Calculated properties

| Formula | Space group | System | Functional | Theoretical band gap [eV] |
|---|---|---|---|---|
| TiHf3Sr4O12 | P-1 | start: r²SCAN | GW (G0W0@r2SCAN) | 4.84 |